Simulation summary

| formula | space group | system | method | nearest-neighbor Ta-P distance (charge state +2) [Å] | Ta displacement from the ideal lattice site, charge state +2 [Å] | nearest-neighbor Ta-P distance (charge state +1) [Å] | Ta displacement from the ideal lattice site, charge state +1 [Å] | nearest-neighbor Ta-P distance (charge state 0) [Å] | Ta displacement from the ideal lattice site, charge state 0 [Å] |
|---|---|---|---|---|---|---|---|---|---|
| InAlP2 | P-4m2 | Ta on In's site | DFT-HSE06 | 2.39 | 0.03 | 2.43 | 0.01 | 2.45 | 0.01 |